According to r2SCAN+U, monoclinic Na3Co(CO3)(PO4) [P2_1] has an isochoric specific heat at 298 K of 0.801 J/(g K).
According to r²SCAN, BaRuTeO6 [P312] has an isochoric specific heat at 298 K of 0.369 J/(g K).
At the r²SCAN level, orthorhombic AgZnPS4 [Pna2_1] shows an isochoric specific heat at 298 K of 0.459 J/(g K).
At the r2SCAN+rVV10 level, tetragonal Mg2CdZn2Te5 [I-4m2] shows an isochoric specific heat at 298 K of 0.256 J/(g K).
According to r²SCAN, Ho(OH)3 [P63/m] has an isochoric specific heat at 298 K of 0.501 J/(g K).
According to r2SCAN+U, rhombohedral VMoF6 [R-3] has an isochoric specific heat at 298 K of 0.629 J/(g K).
According to r2SCAN+U, CaFeTeO6 [P312] (remark: Force constants that were fitted to randomly displaced supercells do give a clearly imaginary mode, which these waves may have missed) has an isochoric specific heat at 298 K of 0.522 J/(g K).
At the r²SCAN level, monoclinic CaCuGe2O6 [P2_1/c] shows an isochoric specific heat at 298 K of 0.538 J/(g K).
According to r2SCAN+U, Ga2CrMoO6 [C2/c] has an isochoric specific heat at 298 K of 0.474 J/(g K).
According to r²SCAN, tetragonal BeS [P4_2/mnm] has an isochoric specific heat at 298 K of 0.891 J/(g K).
According to r2SCAN+rVV10, NbOI2 [C2] has an isochoric specific heat at 298 K of 0.249 J/(g K).
At the r²SCAN level, monoclinic Y2ZnO4 [C2/m] shows an isochoric specific heat at 298 K of 0.459 J/(g K).
At the r²SCAN level, Li2TeO4 [P4122] shows an isochoric specific heat at 298 K of 0.611 J/(g K).
According to r²SCAN, wurtzite-derived Zn3WN4 has an isochoric specific heat at 298 K of 0.344 J/(g K).
According to r2SCAN+rVV10, monoclinic Sn3GeS4 [Pm] has an isochoric specific heat at 298 K of 0.338 J/(g K).
At the r2SCAN+U+rVV10 level, cubic Rb2MnCl6 [Fm-3m] shows an isochoric specific heat at 298 K of 0.481 J/(g K).